Relaxed structures from a DFT study of Ga on B's site at the coherent twin boundary on (111) in BP (F-43m); a rotation twin

They can include metastable forms, forms that only their symmetry keeps from distorting, and reference structures, such as a clean host or a free molecule. Many lattices were held, and may come from another functional. Learned potentials proposed many of the starting structures, and made any amorphous part.

A periodic cell with the fault and a point defect at one site (167 B, 1 Ga and 168 P atoms), relaxed in r2SCAN:
336
Lattice="9.6139 -5.5506 0 0 11.1011 0 0 0 36.678" pbc="T T T"
P 4.806 -2.775 1.928
P 8.012 -2.776 1.928
P -0.001 0 1.93
P 3.204 0 1.93
P 6.409 0 1.93
P 1.602 2.775 1.93
P 4.806 2.775 1.93
P 8.01 2.775 1.928
P 0 5.55 1.928
P 3.204 5.551 1.93
P 6.408 5.55 1.928
P 1.602 8.326 1.928
B 6.409 -3.7 2.578
B 1.602 -0.925 2.583
B 4.806 -0.925 2.582
B 8.012 -0.926 2.581
B 0 1.85 2.583
B 3.204 1.85 2.583
B 6.408 1.85 2.582
B 1.602 4.625 2.582
B 4.806 4.625 2.583
B 8.01 4.625 2.581
B -0.001 7.401 2.578
B 3.204 7.402 2.581
P 6.409 -3.701 4.535
P 9.613 -3.7 4.543
P 1.601 -0.925 4.543
P 4.807 -0.925 4.543
P 8.012 -0.926 4.541
P 3.204 1.851 4.544
P 6.409 1.85 4.543
P 1.601 4.626 4.543
P 4.806 4.626 4.543
P 8.01 4.625 4.541
P -0.001 7.401 4.535
P 3.204 7.402 4.541
B 6.409 -1.853 5.191
B 3.204 -1.85 5.196
B 1.601 0.925 5.197
B 4.806 0.925 5.197
B 8.014 0.926 5.191
B -0.001 3.7 5.196
B 3.204 3.701 5.197
B 6.408 3.7 5.196
B 9.612 3.697 5.191
B 1.6 6.478 5.191
B 4.808 6.478 5.191
B 8.008 6.476 5.191
P 6.412 -1.854 7.148
P 8.016 0.924 7.148
P 9.61 3.695 7.148
P 1.599 6.481 7.148
P 4.809 6.481 7.149
P 8.005 6.475 7.148
P 9.613 -1.85 7.156
P 3.204 -1.849 7.157
P 1.598 0.924 7.157
P 4.809 0.924 7.157
P 3.203 3.704 7.157
P 6.408 3.7 7.157
B 4.808 -2.772 7.81
B 8.012 -2.778 7.81
B 3.204 -0.001 7.813
B 6.421 -0.007 7.792
B 1.6 2.776 7.813
B 4.807 2.776 7.813
B 8.009 2.772 7.81
B 9.6 5.543 7.793
B 0.002 5.551 7.81
B 3.204 5.566 7.793
B 6.405 5.551 7.81
B 1.6 8.329 7.81
P 4.809 -2.772 9.797
P 8.011 -2.78 9.797
P 3.203 -0.004 9.8
P 6.429 -0.012 9.765
P 1.597 2.778 9.8
P 4.809 2.778 9.8
P 8.01 2.771 9.797
P 9.591 5.538 9.765
P 0.003 5.552 9.797
P 3.204 5.576 9.765
P 6.404 5.552 9.797
P 1.598 8.329 9.797
B 1.567 0.905 10.417
B 4.84 0.906 10.417
B 3.203 3.74 10.417
B 6.414 -1.853 10.458
B 9.611 -1.849 10.459
B 8.016 0.922 10.458
B 6.41 3.702 10.46
B 9.608 3.697 10.458
B 1.601 6.482 10.458
B 4.807 6.482 10.458
B 8.005 6.473 10.458
B 3.204 9.249 10.459
P 1.415 0.818 12.349
P 4.992 0.818 12.349
P 3.204 3.915 12.35
P 6.431 -1.877 12.426
P 3.204 -1.848 12.422
P 8.045 0.919 12.426
P 0.001 3.7 12.422
P 6.407 3.7 12.422
P 9.59 3.674 12.426
P 1.59 6.509 12.426
P 4.818 6.509 12.427
P 7.976 6.47 12.426
B 6.408 -3.701 13.082
B 9.556 -3.707 13.079
B 4.84 -0.971 13.079
B 8.017 -0.928 13.082
Ga 3.203 1.849 13.088
B 6.466 1.844 13.079
B 8.004 4.622 13.083
B 1.578 4.678 13.079
B 4.829 4.678 13.079
B -0.001 7.401 13.082
B 3.204 7.408 13.082
B 1.567 10.13 13.079
P 8.015 -0.927 15.049
P 8.008 4.623 15.049
P 3.204 7.405 15.049
P 6.409 -3.7 15.051
P 9.611 -3.704 15.052
P 4.811 -0.926 15.052
P 6.412 1.847 15.052
P 1.604 4.63 15.052
P 4.805 4.63 15.053
P -0.001 7.401 15.051
P 1.597 10.175 15.052
P 3.204 1.85 15.284
B 4.807 -2.775 15.709
B 8.012 -2.776 15.709
B 6.413 -0.002 15.707
B 8.011 2.775 15.709
B 9.61 5.548 15.708
B 0 5.551 15.708
B 3.204 5.555 15.708
B 6.408 5.551 15.709
B 1.601 8.326 15.709
B 3.204 -0.031 15.76
B 1.575 2.791 15.76
B 4.834 2.791 15.76
P 8.011 -2.774 17.675
P 3.205 -0.026 17.706
P 6.411 -0.001 17.673
P 9.613 0 17.675
P 1.581 2.788 17.706
P 4.83 2.788 17.706
P 8.013 2.776 17.675
P 3.205 5.552 17.673
P 6.411 5.551 17.676
P 1.603 8.324 17.675
P 4.807 8.324 17.675
P -0.001 11.1 17.673
B 8.012 -4.624 18.328
B 6.409 -1.851 18.328
B 9.602 -1.843 18.349
B 1.599 0.923 18.334
B 4.811 0.923 18.334
B 8.012 0.926 18.328
B 3.205 3.704 18.334
B 6.423 3.708 18.35
B 1.602 6.475 18.328
B 4.808 6.475 18.328
B 3.205 9.236 18.35
B 0.002 9.25 18.328
P 8.013 -4.626 20.291
P 6.41 -1.85 20.291
P 9.608 -1.846 20.303
P 1.602 0.924 20.295
P 4.81 0.924 20.295
P 8.013 0.925 20.291
P 3.206 3.702 20.295
P 6.418 3.704 20.303
P 1.604 6.475 20.291
P 4.809 6.475 20.291
P 3.206 9.242 20.303
P 0.002 9.251 20.291
B 6.411 -3.701 20.944
B 4.808 -0.927 20.947
B 3.206 1.85 20.944
B 0 1.851 20.947
B 6.412 1.851 20.947
B 1.602 4.626 20.947
B 4.81 4.626 20.947
B 0.002 7.4 20.944
B 1.604 10.174 20.947
B 8.009 -0.923 20.951
B 8.018 4.627 20.951
B 3.206 7.395 20.951
P 6.412 -3.701 22.905
P 1.604 -0.926 22.907
P 4.81 -0.926 22.907
P 8.011 -0.924 22.909
P 0.002 1.849 22.907
P 3.207 1.849 22.906
P 6.412 1.849 22.907
P 1.604 4.625 22.907
P 4.81 4.625 22.907
P 8.017 4.626 22.909
P 0.002 7.4 22.905
P 3.207 7.397 22.909
B 4.809 -2.777 23.559
B 8.013 -2.776 23.559
B 0.003 0 23.562
B 3.207 -0.001 23.559
B 6.411 0 23.562
B 1.604 2.775 23.559
B 4.809 2.775 23.559
B 8.015 2.775 23.559
B 3.207 5.548 23.562
B 0.002 5.55 23.559
B 6.412 5.55 23.559
B 1.605 8.324 23.559
P 4.81 -2.776 25.518
P 8.014 -2.776 25.518
P 0.003 0 25.519
P 3.207 -0.001 25.518
P 6.411 -0.001 25.519
P 1.605 2.774 25.518
P 4.809 2.774 25.518
P 8.014 2.774 25.518
P 0.003 5.55 25.518
P 3.207 5.549 25.519
P 6.412 5.55 25.518
P 1.605 8.325 25.518
B 8.014 -4.626 26.172
B 3.207 -1.851 26.172
B 6.412 -1.851 26.172
B 1.605 0.924 26.173
B 4.809 0.924 26.173
B 8.014 0.924 26.172
B 0.003 3.699 26.171
B 3.207 3.699 26.173
B 6.412 3.699 26.172
B 1.605 6.475 26.172
B 4.81 6.475 26.172
B 0.003 9.25 26.172
P 8.014 -4.626 28.155
P 3.207 -1.851 28.155
P 6.412 -1.851 28.155
P 1.605 0.924 28.156
P 4.809 0.924 28.156
P 8.014 0.924 28.155
P 0.003 3.699 28.155
P 3.207 3.699 28.156
P 6.411 3.7 28.155
P 1.605 6.475 28.155
P 4.809 6.475 28.155
P 0.002 9.25 28.155
B 4.809 -2.776 28.813
B 8.014 -2.776 28.813
B 0.003 -0.001 28.813
B 3.207 -0.001 28.813
B 6.412 -0.001 28.813
B 1.605 2.774 28.813
B 4.809 2.774 28.813
B 8.014 2.774 28.813
B 0.003 5.55 28.813
B 3.207 5.55 28.813
B 6.412 5.55 28.813
B 1.605 8.325 28.813
P 4.808 -2.776 30.77
P 8.013 -2.776 30.77
P 0.001 -0.001 30.77
P 3.206 -0.001 30.77
P 6.411 -0.001 30.77
P 1.604 2.775 30.77
P 4.809 2.775 30.77
P 8.013 2.775 30.77
P 0.002 5.55 30.77
P 3.206 5.55 30.77
P 6.411 5.55 30.77
P 1.604 8.325 30.77
B 6.411 -3.701 31.422
B 1.604 -0.926 31.422
B 4.809 -0.926 31.422
B 8.013 -0.926 31.422
B 0.002 1.85 31.422
B 3.206 1.85 31.422
B 6.411 1.85 31.422
B 1.604 4.625 31.422
B 4.809 4.625 31.422
B 8.013 4.625 31.422
B 0.002 7.4 31.422
B 3.206 7.401 31.422
P 6.41 -3.701 33.382
P 1.603 -0.925 33.382
P 4.808 -0.926 33.382
P 8.012 -0.926 33.382
P 0.001 1.85 33.382
P 3.206 1.85 33.382
P 6.41 1.85 33.382
P 1.603 4.625 33.382
P 4.808 4.625 33.382
P 8.012 4.625 33.382
P 0 7.4 33.382
P 3.205 7.401 33.382
B 8.012 -4.626 34.035
B 3.205 -1.85 34.034
B 6.41 -1.85 34.034
B 1.603 0.925 34.035
B 4.808 0.925 34.035
B 8.012 0.925 34.034
B 0.001 3.7 34.034
B 3.205 3.7 34.035
B 6.41 3.7 34.034
B 1.603 6.475 34.034
B 4.807 6.476 34.034
B 0 9.251 34.034
P 8.012 -4.626 35.995
P 3.204 -1.85 35.994
P 6.409 -1.851 35.995
P 1.603 0.925 35.995
P 4.807 0.925 35.995
P 8.011 0.925 35.995
P 0.001 3.7 35.994
P 3.205 3.7 35.995
P 6.409 3.7 35.994
P 1.602 6.476 35.995
P 4.807 6.475 35.995
P 0 9.251 35.995
B 4.807 -2.775 36.646
B 8.012 -2.775 36.646
B 0 0 36.648
B 3.205 0 36.648
B 6.409 0 36.648
B 1.603 2.775 36.647
B 4.807 2.775 36.647
B 8.011 2.775 36.646
B 0 5.55 36.646
B 3.204 5.551 36.647
B 6.409 5.55 36.647
B 1.602 8.326 36.647

A periodic cell with the fault and a point defect at one site (167 B, 1 Ga and 168 P atoms), relaxed in r2SCAN:
336
Lattice="9.6139 -5.5506 0 0 11.1011 0 0 0 36.678" pbc="T T T"
P 4.807 -2.776 1.933
P 8.012 -2.776 1.933
P 0 -0.001 1.934
P 3.205 -0.001 1.933
P 6.409 -0.001 1.933
P 1.602 2.775 1.933
P 4.807 2.774 1.933
P 8.012 2.775 1.933
P 3.205 5.55 1.933
P 6.41 5.55 1.933
P 0 5.55 1.933
P 1.603 8.325 1.933
B 6.41 -3.701 2.586
B 1.603 -0.926 2.586
B 4.807 -0.926 2.585
B 8.012 -0.925 2.585
B 0 1.85 2.586
B 3.205 1.85 2.586
B 6.409 1.85 2.585
B 1.602 4.625 2.585
B 4.807 4.625 2.585
B 8.012 4.625 2.586
B 0 7.401 2.586
B 3.205 7.401 2.585
P 6.409 -3.701 4.546
P 1.602 -0.925 4.546
P 4.806 -0.925 4.545
P 8.011 -0.925 4.545
P 3.204 1.85 4.546
P -0.001 1.85 4.547
P 6.408 1.85 4.545
P 1.601 4.626 4.545
P 4.806 4.625 4.545
P 8.011 4.625 4.546
P -0.001 7.401 4.546
P 3.204 7.401 4.545
B 8.011 -4.625 5.199
B 3.204 -1.85 5.198
B 6.409 -1.849 5.197
B 1.601 0.925 5.199
B 4.806 0.925 5.197
B 8.01 0.926 5.197
B -0.001 3.701 5.198
B 3.203 3.701 5.197
B 6.408 3.7 5.198
B 1.602 6.476 5.197
B 4.806 6.475 5.197
B -0.001 9.252 5.199
P 8.011 -4.625 7.159
P 3.205 -1.85 7.158
P 6.409 -1.849 7.156
P 9.612 -1.848 7.157
P 1.601 0.926 7.159
P 4.805 0.924 7.155
P 8.009 0.927 7.156
P 3.202 3.701 7.156
P 6.407 3.7 7.158
P 9.612 3.701 7.159
P 1.602 6.477 7.155
P 4.806 6.475 7.156
B 9.613 -5.55 7.815
B 4.81 -2.777 7.807
B 8.01 -2.774 7.811
B 3.204 0.001 7.811
B 6.408 0.001 7.812
B 9.613 0.006 7.807
B 1.601 2.777 7.811
B 4.801 2.774 7.807
B 8.01 2.776 7.811
B 3.203 5.551 7.812
B 6.408 5.551 7.811
B 1.601 8.327 7.811
P 9.612 -5.549 9.801
P 4.813 -2.779 9.787
P 8.011 -2.771 9.795
P 3.205 -0.001 9.795
P 6.408 0.001 9.797
P 9.612 0.011 9.787
P 1.599 2.779 9.795
P 4.797 2.772 9.787
P 8.007 2.776 9.795
P 6.406 5.55 9.795
P 3.203 5.552 9.797
P 1.603 8.327 9.795
B 3.217 -1.857 10.438
B 9.612 -1.832 10.438
B 6.393 3.694 10.438
B 8.009 -4.623 10.457
B 6.41 -1.849 10.455
B 1.602 0.927 10.457
B 4.804 0.925 10.455
B 8.009 0.929 10.455
B 3.201 3.701 10.455
B 9.612 3.701 10.457
B 1.601 6.479 10.455
B 4.807 6.475 10.455
P 8.006 -4.621 12.418
P 3.224 -1.86 12.385
P 6.411 -1.848 12.416
P 9.612 -1.825 12.384
P 1.605 0.929 12.418
P 4.804 0.924 12.416
P 8.008 0.93 12.416
P 3.199 3.703 12.416
P 6.387 3.69 12.384
P 9.612 3.697 12.418
P 1.603 6.48 12.416
P 4.806 6.474 12.416
B 9.612 -3.659 13.029
B 1.635 -0.943 13.029
B 7.976 4.607 13.029
B 6.406 -3.698 13.073
B 4.811 -0.926 13.071
B 8.009 -0.917 13.071
B 6.403 1.848 13.071
B 9.612 1.85 13.074
B 3.205 1.853 13.074
B 1.601 4.633 13.071
B 4.799 4.624 13.071
B 3.208 7.399 13.071
P 6.409 -3.7 15.038
P 1.787 -1.031 14.965
P 4.84 -0.929 15.042
P 7.998 -0.891 15.042
P 6.386 1.825 15.042
P 3.202 1.851 15.038
P 9.613 1.853 15.038
P -0.001 2.066 14.964
P 7.825 4.52 14.964
P 4.771 4.621 15.042
P 1.613 4.66 15.042
P 3.226 7.376 15.042
Ga 9.613 -5.549 15.705
B 4.812 -2.777 15.699
B 7.988 -2.721 15.695
B 3.261 -0.005 15.695
B 6.408 0.001 15.698
B 9.613 0.008 15.699
B 7.976 2.73 15.695
B 1.624 2.829 15.695
B 4.8 2.773 15.699
B 6.351 5.546 15.695
B 3.203 5.552 15.698
B 1.635 8.281 15.695
P 4.811 -2.776 17.665
P 8.013 -2.77 17.669
P 3.208 -0.003 17.668
P 6.409 0.001 17.667
P 1.6 2.781 17.669
P 4.803 2.774 17.665
P 8.007 2.776 17.669
P 6.406 5.548 17.668
P 0 5.556 17.665
P 3.204 5.552 17.667
P 1.607 8.326 17.668
P 0 0.001 17.901
B 3.209 -1.852 18.324
B 6.41 -1.849 18.325
B 4.807 0.925 18.325
B 8.011 0.927 18.325
B 0 3.706 18.324
B 3.204 3.701 18.325
B 6.405 3.699 18.324
B 1.603 6.477 18.325
B 4.807 6.476 18.325
B 7.984 -4.609 18.376
B 1.629 0.942 18.376
B 0 9.22 18.376
P 7.99 -4.612 20.322
P 3.207 -1.851 20.289
P 6.409 -1.849 20.291
P 1.626 0.939 20.322
P 4.81 0.927 20.291
P 8.013 0.924 20.291
P 0.001 3.702 20.289
P 3.208 3.702 20.291
P 6.409 3.7 20.289
P 1.603 6.474 20.291
P 4.806 6.477 20.291
P 0.001 9.225 20.322
B 4.808 -0.924 20.944
B 8.012 -0.926 20.944
B 6.411 1.85 20.944
B 1.604 4.625 20.944
B 4.808 4.627 20.944
B 3.204 7.401 20.944
B 6.397 -3.692 20.966
B 1.607 -0.927 20.95
B 0.001 1.854 20.95
B 3.219 1.858 20.966
B 8.009 4.624 20.95
B 0.001 7.385 20.966
P 6.404 -3.696 22.919
P 1.606 -0.927 22.91
P 4.808 -0.925 22.907
P 8.013 -0.926 22.907
P 6.412 1.85 22.907
P 0.002 1.852 22.91
P 3.214 1.854 22.919
P 1.605 4.624 22.907
P 4.809 4.626 22.907
P 8.012 4.624 22.91
P 0.002 7.391 22.919
P 3.206 7.4 22.907
B 4.804 -2.773 23.567
B 8.012 -2.775 23.563
B 0.002 -0.001 23.56
B 3.208 0 23.563
B 6.411 -0.001 23.559
B 1.606 2.776 23.563
B 4.813 2.777 23.567
B 8.013 2.773 23.563
B 0.002 5.544 23.567
B 3.207 5.55 23.559
B 6.41 5.551 23.563
B 1.604 8.323 23.563
P 4.807 -2.775 25.524
P 8.014 -2.776 25.522
P 0.003 -0.001 25.52
P 3.208 -0.001 25.522
P 6.412 -0.001 25.52
P 1.605 2.775 25.522
P 4.812 2.776 25.524
P 8.014 2.773 25.522
P 0.003 5.546 25.524
P 3.207 5.549 25.52
P 6.411 5.549 25.522
P 1.605 8.324 25.522
B 8.014 -4.627 26.174
B 3.206 -1.851 26.178
B 6.411 -1.851 26.175
B 1.605 0.924 26.174
B 4.81 0.924 26.175
B 8.014 0.923 26.175
B 0.002 3.698 26.178
B 3.208 3.699 26.175
B 6.413 3.7 26.178
B 1.605 6.473 26.175
B 4.809 6.475 26.175
B 0.002 9.249 26.174
P 8.014 -4.627 28.158
P 3.207 -1.852 28.16
P 6.412 -1.852 28.159
P 1.605 0.923 28.158
P 4.81 0.923 28.159
P 8.014 0.923 28.159
P 0.003 3.698 28.16
P 3.207 3.699 28.159
P 6.412 3.699 28.16
P 1.605 6.473 28.159
P 4.809 6.474 28.159
P 0.003 9.249 28.158
B 4.81 -2.777 28.816
B 8.014 -2.778 28.816
B 0.003 -0.002 28.816
B 3.207 -0.002 28.816
B 6.412 -0.002 28.816
B 1.605 2.773 28.816
B 4.81 2.773 28.816
B 8.015 2.773 28.816
B 0.003 5.548 28.816
B 3.207 5.548 28.816
B 6.412 5.549 28.816
B 1.605 8.324 28.816
P 4.81 -2.777 30.774
P 8.014 -2.778 30.774
P 0.002 -0.002 30.773
P 3.207 -0.002 30.774
P 6.412 -0.002 30.773
P 1.605 2.773 30.774
P 4.809 2.773 30.774
P 8.014 2.773 30.774
P 0.002 5.549 30.774
P 3.207 5.548 30.773
P 6.412 5.549 30.774
P 1.605 8.324 30.774
B 6.412 -3.702 31.426
B 1.605 -0.927 31.425
B 4.809 -0.927 31.426
B 8.014 -0.927 31.426
B 0.003 1.848 31.426
B 3.207 1.848 31.426
B 6.412 1.848 31.426
B 1.605 4.623 31.426
B 4.81 4.623 31.426
B 8.014 4.623 31.425
B 0.003 7.399 31.426
B 3.207 7.399 31.426
P 6.411 -3.702 33.386
P 1.604 -0.927 33.386
P 4.809 -0.927 33.386
P 8.014 -0.927 33.386
P 0.002 1.848 33.386
P 3.206 1.848 33.386
P 6.411 1.848 33.386
P 1.604 4.624 33.386
P 4.809 4.624 33.386
P 8.013 4.624 33.386
P 0.002 7.399 33.386
P 3.207 7.399 33.386
B 8.014 -4.627 34.038
B 3.207 -1.852 34.038
B 6.411 -1.852 34.038
B 1.604 0.923 34.038
B 4.809 0.923 34.038
B 8.013 0.923 34.038
B 0.002 3.699 34.038
B 3.207 3.699 34.038
B 6.411 3.699 34.038
B 1.604 6.474 34.038
B 4.809 6.474 34.038
B 0.002 9.249 34.038
P 8.013 -4.627 35.999
P 3.206 -1.852 35.999
P 6.41 -1.851 35.998
P 1.603 0.924 35.999
P 4.808 0.924 35.998
P 8.013 0.924 35.998
P 0.001 3.699 35.999
P 3.206 3.699 35.998
P 6.41 3.699 35.999
P 1.603 6.474 35.998
P 4.808 6.474 35.998
P 0.001 9.25 35.999
B 4.808 -2.777 36.651
B 8.013 -2.776 36.651
B 0.001 -0.001 36.652
B 3.206 -0.001 36.651
B 6.41 -0.001 36.651
B 1.603 2.774 36.651
B 4.808 2.774 36.651
B 8.013 2.774 36.651
B 0.001 5.55 36.651
B 3.206 5.55 36.651
B 6.41 5.549 36.651
B 1.603 8.325 36.651

A periodic cell with the fault and a point defect at one site (167 B, 1 Ga and 168 P atoms), relaxed in r2SCAN:
336
Lattice="9.6139 -5.5506 0 0 11.1011 0 0 0 36.678" pbc="T T T"
P 4.804 -2.773 1.943
P 8.007 -2.774 1.946
P 3.208 0.004 1.946
P 6.41 0 1.944
P 1.608 2.776 1.946
P 4.812 2.778 1.943
P 8.014 2.771 1.946
P 0.001 5.546 1.943
P 3.205 5.551 1.944
P 6.407 5.555 1.946
P 1.601 8.322 1.946
P 0.001 0 2.176
B 6.406 -3.698 2.601
B 4.808 -0.924 2.602
B 8.012 -0.925 2.602
B 3.21 1.853 2.601
B 6.411 1.85 2.602
B 1.604 4.625 2.602
B 4.808 4.627 2.602
B 0.001 7.396 2.601
B 3.205 7.401 2.602
B 1.63 -0.94 2.653
B 0.001 1.882 2.653
B 7.986 4.61 2.653
P 6.409 -3.699 4.566
P 1.625 -0.938 4.6
P 4.809 -0.926 4.569
P 8.012 -0.923 4.568
P 6.408 1.85 4.569
P 0.001 1.876 4.599
P 3.207 1.851 4.566
P 1.603 4.627 4.569
P 4.806 4.625 4.569
P 7.99 4.613 4.6
P 0.001 7.399 4.566
P 3.207 7.4 4.569
B 8.009 -4.623 5.228
B 3.219 -1.857 5.242
B 6.411 -1.85 5.221
B 1.607 0.928 5.228
B 4.808 0.924 5.221
B 8.012 0.926 5.221
B 0.001 3.716 5.242
B 3.205 3.701 5.221
B 6.397 3.693 5.242
B 1.604 6.477 5.221
B 4.808 6.475 5.221
B 0.001 9.247 5.228
P 8.01 -4.624 7.187
P 3.213 -1.855 7.194
P 6.411 -1.85 7.183
P 1.605 0.926 7.187
P 4.807 0.925 7.183
P 8.012 0.926 7.183
P 0 3.709 7.194
P 3.204 3.7 7.183
P 6.402 3.696 7.194
P 1.603 6.476 7.183
P 4.808 6.475 7.183
P 0.001 9.249 7.187
B 4.812 -2.778 7.844
B 8.012 -2.773 7.841
B 0.001 0 7.837
B 3.207 -0.001 7.841
B 6.41 0 7.837
B 1.603 2.778 7.841
B 4.803 2.773 7.844
B 8.01 2.774 7.841
B 6.408 5.549 7.841
B 0.001 5.556 7.844
B 3.205 5.551 7.837
B 1.605 8.325 7.841
P 4.81 -2.776 9.826
P 8.012 -2.775 9.824
P 0 0 9.822
P 3.206 0 9.824
P 6.41 0 9.822
P 1.603 2.776 9.824
P 4.805 2.774 9.826
P 8.011 2.775 9.824
P 0 5.553 9.826
P 3.205 5.551 9.822
P 6.409 5.55 9.824
P 1.603 8.326 9.824
B 8.012 -4.626 10.48
B 3.206 -1.851 10.481
B 6.41 -1.85 10.482
B 1.602 0.925 10.48
B 4.807 0.924 10.482
B 8.011 0.925 10.482
B 0 3.701 10.481
B 3.204 3.701 10.482
B 6.408 3.7 10.481
B 1.603 6.476 10.482
B 4.807 6.475 10.482
B 0 9.251 10.48
P 8.012 -4.625 12.438
P 3.205 -1.85 12.438
P 6.409 -1.85 12.439
P 1.602 0.925 12.438
P 4.807 0.925 12.439
P 8.011 0.925 12.439
P 0 3.701 12.438
P 3.204 3.701 12.439
P 6.409 3.7 12.438
P 1.603 6.476 12.439
P 4.807 6.475 12.439
P 0 9.251 12.438
B 6.409 -3.7 13.09
B 1.602 -0.925 13.09
B 4.807 -0.925 13.091
B 8.012 -0.925 13.091
B 0 1.85 13.09
B 3.204 1.85 13.09
B 6.409 1.85 13.091
B 1.602 4.626 13.091
B 4.807 4.625 13.091
B 8.011 4.626 13.09
B 0 7.401 13.09
B 3.205 7.401 13.091
P 6.409 -3.7 15.05
P 1.602 -0.925 15.05
P 4.806 -0.925 15.051
P 8.011 -0.925 15.051
P -0.001 1.85 15.05
P 3.204 1.85 15.05
P 6.409 1.85 15.051
P 1.602 4.626 15.051
P 4.807 4.626 15.051
P 8.011 4.626 15.05
P 0 7.401 15.05
P 3.204 7.401 15.051
B 4.806 -2.775 15.703
B 8.011 -2.775 15.703
B -0.001 0 15.703
B 3.204 0 15.703
B 6.409 0 15.703
B 1.602 2.775 15.703
B 4.806 2.775 15.703
B 8.011 2.775 15.703
B -0.001 5.551 15.703
B 3.204 5.551 15.703
B 6.409 5.551 15.703
B 1.602 8.326 15.703
P 4.806 -2.775 17.663
P 8.011 -2.775 17.663
P -0.001 0 17.663
P 3.204 0 17.663
P 6.408 0 17.663
P 1.601 2.776 17.663
P 4.806 2.775 17.663
P 8.011 2.776 17.663
P -0.001 5.551 17.663
P 3.204 5.551 17.663
P 6.408 5.551 17.663
P 1.601 8.326 17.663
B 8.011 -4.625 18.315
B 3.204 -1.85 18.315
B 6.408 -1.85 18.315
B 9.613 -1.85 18.315
B 1.601 0.925 18.315
B 4.806 0.925 18.315
B 8.011 0.925 18.315
B 3.204 3.701 18.315
B 6.408 3.701 18.315
B 9.613 3.701 18.315
B 1.601 6.476 18.315
B 4.806 6.476 18.315
P 8.011 -4.625 20.275
P 3.204 -1.85 20.275
P 6.408 -1.85 20.275
P 1.601 0.926 20.275
P 4.806 0.925 20.275
P 8.01 0.925 20.275
P -0.001 3.701 20.275
P 3.204 3.701 20.275
P 6.408 3.701 20.275
P 9.613 3.701 20.275
P 1.602 6.476 20.275
P 4.806 6.476 20.275
B 6.408 -3.7 20.927
B 9.613 -3.7 20.928
B 1.601 -0.925 20.928
B 4.806 -0.925 20.928
B 8.01 -0.925 20.928
B 3.204 1.851 20.927
B 6.408 1.851 20.928
B 9.613 1.85 20.927
B 1.601 4.626 20.928
B 4.806 4.626 20.928
B 8.01 4.626 20.928
B 3.203 7.401 20.928
P 6.408 -3.7 22.887
P 9.613 -3.7 22.888
P 1.601 -0.924 22.888
P 4.806 -0.924 22.888
P 8.011 -0.925 22.888
P 3.204 1.851 22.887
P 6.408 1.851 22.888
P 1.601 4.626 22.888
P 4.806 4.626 22.888
P 8.011 4.626 22.888
P -0.001 7.401 22.887
P 3.204 7.401 22.888
B 9.613 -5.55 23.54
B 4.806 -2.775 23.54
B 8.01 -2.775 23.54
B 3.203 0.001 23.54
B 6.408 0.001 23.54
B 9.613 0.001 23.54
B 1.602 2.775 23.54
B 4.806 2.776 23.54
B 8.011 2.776 23.54
B 3.204 5.551 23.54
B 6.408 5.552 23.54
B 1.601 8.326 23.54
P 4.806 -2.774 25.499
P 8.01 -2.775 25.498
P -0.001 0.001 25.499
P 3.204 0.001 25.498
P 6.408 0.001 25.499
P 1.602 2.775 25.498
P 4.806 2.776 25.499
P 8.011 2.776 25.498
P -0.001 5.551 25.499
P 3.204 5.551 25.499
P 6.409 5.552 25.498
P 1.601 8.326 25.498
B 8.011 -4.625 26.154
B 3.203 -1.849 26.15
B 6.408 -1.849 26.153
B 1.601 0.926 26.154
B 4.806 0.926 26.153
B 8.011 0.926 26.153
B -0.001 3.7 26.15
B 3.204 3.701 26.153
B 6.41 3.702 26.151
B 1.602 6.476 26.153
B 4.806 6.476 26.153
B -0.001 9.252 26.154
P 8.011 -4.625 28.138
P 3.202 -1.848 28.132
P 6.407 -1.849 28.136
P 1.602 0.926 28.138
P 4.807 0.926 28.136
P 8.011 0.925 28.136
P -0.001 3.699 28.132
P 3.205 3.701 28.136
P 6.411 3.702 28.132
P 1.601 6.475 28.136
P 4.805 6.477 28.136
P -0.001 9.252 28.138
B 4.801 -2.772 28.789
B 8.011 -2.774 28.794
B -0.001 0.001 28.798
B 3.204 0 28.794
B 6.409 0.001 28.796
B 1.602 2.776 28.794
B 4.811 2.779 28.789
B 8.011 2.776 28.794
B -0.001 5.546 28.789
B 3.204 5.551 28.796
B 6.408 5.551 28.794
B 1.602 8.326 28.794
P 4.798 -2.77 30.743
P 4.815 2.781 30.743
P -0.001 5.542 30.743
P 8.009 -2.774 30.751
P 0 0.001 30.758
P 3.206 0.003 30.751
P 6.409 0.001 30.755
P 1.604 2.777 30.751
P 8.012 2.774 30.751
P 3.204 5.551 30.755
P 6.407 5.553 30.751
P 1.601 8.324 30.751
B 6.395 -3.692 31.388
B 1.603 -0.925 31.409
B 4.805 -0.923 31.407
B 8.011 -0.926 31.407
B 0 1.852 31.409
B 3.218 1.859 31.388
B 6.411 1.851 31.407
B 1.603 4.624 31.407
B 4.808 4.628 31.407
B 8.01 4.626 31.409
B 0 7.385 31.388
B 3.202 7.402 31.407
P 6.389 -3.688 33.338
P 3.226 1.863 33.338
P 0 7.377 33.338
P 1.606 -0.927 33.372
P 4.806 -0.921 33.371
P 8.009 -0.927 33.371
P 0 1.856 33.372
P 6.413 1.85 33.371
P 1.604 4.623 33.371
P 4.808 4.629 33.37
P 8.008 4.624 33.372
P 3.201 7.401 33.371
B 7.977 -4.605 33.983
B 3.207 -1.85 34.028
B 6.404 -1.846 34.026
B 1.637 0.946 33.983
B 4.813 0.928 34.026
B 8.011 0.919 34.026
B 0 3.703 34.028
B 3.21 3.705 34.026
B 6.408 3.7 34.028
B 1.603 6.47 34.026
B 4.801 6.479 34.026
B 0 9.212 33.983
P 7.825 -4.517 35.919
P 1.789 1.033 35.919
P 0.001 9.037 35.919
P 3.204 -1.849 35.993
P 6.387 -1.823 35.997
P 4.842 0.932 35.997
P 8 0.893 35.997
P 0.001 3.699 35.993
P 3.228 3.728 35.997
P 6.411 3.702 35.993
P 1.614 6.444 35.997
P 4.773 6.482 35.997
B 4.801 -2.771 36.654
B 7.978 -2.728 36.651
Ga 0 0.001 36.657
B 3.262 0.007 36.651
B 6.41 0.001 36.653
B 7.99 2.723 36.65
B 1.637 2.822 36.651
B 4.814 2.78 36.654
B 0 5.544 36.654
B 3.205 5.551 36.653
B 6.353 5.557 36.651
B 1.626 8.274 36.65
